First-principles data

Q: What does r2SCAN give for In4HgSe3 (P2/c)?
A: The density of states within about 0.4 eV of the Fermi level is 0.280 states/eV per atom.

Q: What does HSE06 give for SrCu₂O₃ (Pmmn, #59) (at 5 GPa)?
A: The calculated band gap is 0.00 eV.

Q: What does r2SCAN+rVV10 give for InSbS₂ (R3m, #160)?
A: The mean electron mass is 0.29 electron masses.

Q: What does r2SCAN give for SrRh₄P₃ (P4/mmm, #123)?
A: The energy of formation is -0.98 eV per atom.

Task: estimate the HSE06 result for Ta₂Sn (P6₃/mmc, #194).
Answer: energy of formation 0.12 eV per atom

Q: What does PET-OMat-S (machine-learned potential) give for CrWB₈ (Pmn2₁, #31) (at 12 GPa)?
A: The volume is 7.7 Å³ per atom.

Task: estimate the r2SCAN result for C₄H₅N₃O₅ (P-1, #2) (at 2 GPa) (remark: doubtful).
Answer: hole mass (harmonic mean over directions) 2.951 m_e

Task: estimate the r2SCAN result for Zr₂OsCo (R-3m, #166) (-3% biaxial strain in the (110) plane) (remark: not the ground state).
Answer: volume 16.6 Å³ per atom